Simulation summary

r2SCAN gives Ta$_{2}$GaAlO$_{8}$ (space group Cm) an average distance from the Ta site to the atoms in its nearest-neighbour shell of 1.933 Å.
PBEsol gives Ta3CuAl2 (space group Pm) an average distance from the Ta site to the atoms in its nearest-neighbour shell of 2.880 Å.